DFT results

Cl3FHg2Tl4 in C222; PBEsol; V/N 31.4 Å^3/atom
CsIn2KO2 in Cm; MACE-MPA-0 (machine-learned potential); V/N 27.6 Å^3/atom